## Cu6 Mn1 S10 Y4 (P-1, No. 2)
hybrid DFT (HSE06) results
calculated minimum vertical gap between the valence and conduction bands: 2.51 eV

## Pd1 Sc1 Zn4 (F-43m, No. 216)
DFT (r2SCAN) results
reflection dip wavelength λ_dip: 500 nm
reflectance at the dip minimum: 41 %

## cuspidine-type Nd4Al2O9
DFT (r2SCAN) results
Nd 5d electron count per atom (filled states): 1.2
VBM-referenced center of mass of the occupied Nd 5d partial DOS: -1.95 eV
Al 3p electron count per atom (filled states): 0.7
VBM-referenced center of mass of the occupied Al 3p partial DOS: -2.64 eV
O 2p electron count per atom (filled states): 5.0
VBM-referenced center of mass of the occupied O 2p partial DOS: -1.51 eV

## B4 Ir4 Rh1 Y2 (Fmmm, No. 69)
DFT (r2SCAN) results
average volume per atom: 13.7 Å3/atom

## In1 Ru1 Sc3 (Fmmm, No. 69)
DFT (r2SCAN) results
mean imaginary dielectric constant ε₂ due to interband transitions at wavelengths of 800 to 2500 nm: 40

## Al1 Cr1 Mo1 (I4mm, No. 107)
DFT (r2SCAN) results
average volume of molybdenum atoms by Bader partitioning: 19.6 Å3
average volume of chromium atoms by Bader partitioning: 12.9 Å3
average volume of aluminum atoms by Bader partitioning: 10.4 Å3

## Cd1 H6 Ir1 Li1 (F-43m, No. 216)
DFT (r2SCAN) results
r2SCAN band gap without spin-orbit coupling: 3.80 eV

## As6 Hf4 Ru7 (Im-3m, No. 229)
DFT (r2SCAN) results
bandgap calculated with spin–orbit coupling (SOC): 0.00 eV